LiHfRhPb [F-43m]
functional: BLYP
average electron effective mass: 0.73 m0

Be3CdZn3Te7 [R3m]
functional: DFT (r2SCAN)
average electron effective mass: 0.17 m0

Ca2CdBr6 [C2/m]
functional: HSE06+D3(BJ)
average electron effective mass: 0.38 m0

YGaO3 [R32]
functional: r2SCAN+D3(BJ)-ATM
average electron effective mass: 0.39 m0

RbCdPBr3Cl3 [P1]
functional: DFT (PBEsol)
remark: doubtful
average electron effective mass: 1.80 m0

Cs2PbCl2Br2 [I4/mmm]
functional: DFT (PBEsol)
average electron effective mass: 0.31 m0

BeZnI4 [I222]
functional: DFT-LDA
average electron effective mass: 0.91 m0

Rb2SrCd2S4 [C2/m]
functional: r2SCAN+D3(BJ)
average electron effective mass: 0.30 m0

Na7LiTe4 [P-43m]
functional: EV93
average electron effective mass: 0.26 m0

Cs2Rb2AuI2Cl [P2/m]
functional: r2SCAN+D4
remark: doubtful
average electron effective mass: 0.69 m0

Ni4SnSiO8 [F-43m]
functional: AM05
remark: doubtful: the gap is so narrow that the bands may be inverted
average electron effective mass: 0.57 m0

CsRb2K2H5 [C2/m]
functional: DFT (PBEsol)
remark: doubtful
average electron effective mass: 0.51 m0

In2ZrBr6 [P-3m1]
functional: DFT-LDA
average electron effective mass: 0.66 m0

Ba2MgF6 [I4/mmm]
functional: DFT (r2SCAN)
average electron effective mass: 0.66 m0

Li2CaSe2 [P-3m1]
functional: DFT (PBEsol)
average electron effective mass: 0.60 m0

CsK2AgO2 [I4/mmm]
functional: hybrid DFT (HSE06)
average electron effective mass: 0.80 m0

SnGe3SeTe3 [Pm]
functional: r2SCAN+rVV10+SOC
average electron effective mass: 0.20 m0

Cs2NiBr5 [I4mm]
functional: hybrid DFT (HSE06)
average electron effective mass: 1.84 m0

BeZn3S4 [I-42m]
functional: mBJ
average electron effective mass: 0.30 m0

LiHgSBr [P3m1]
functional: DFT (PBEsol)
average electron effective mass: 0.07 m0

Mg5SSe4 [R3m]
functional: hybrid DFT (HSE06)
average electron effective mass: 0.22 m0

Ca2GeTe2F2 [P-4m2]
functional: DFT (r2SCAN)
average electron effective mass: 1.63 m0

Mg7BeSe8 [P3m1]
functional: DFT (r2SCAN)
average electron effective mass: 0.22 m0

SrCuBiS3 [Cmcm]
functional: DFT (PBEsol)
remark: doubtful
average electron effective mass: 0.39 m0

SrCaMgN6C6O6 [R3]
functional: vdW-DF2
remark: doubtful
average electron effective mass: 2.02 m0

B7N5P2 [I-4m2]
functional: GFN1-xTB (tight binding)
average electron effective mass: 1.70 m0

YAlV2O8 [I-4]
functional: DFT (PBEsol)
remark: doubtful
average electron effective mass: 3.16 m0

Si2ClF5 [I4mm]
functional: DFT (PBEsol)
average electron effective mass: 1.02 m0

CsRb5Cl2Br4 [C2/m]
functional: DFT (PBEsol)
average electron effective mass: 0.38 m0

RhClIBr [C2]
functional: r2SCAN+D3(BJ)-ATM
average electron effective mass: 1.23 m0

NaBaAlH6 [F-43m]
functional: LDA (VWN)
average electron effective mass: 0.41 m0

SrCa5Te6 [C2/m]
functional: DFT (r2SCAN)
remark: doubtful
average electron effective mass: 0.36 m0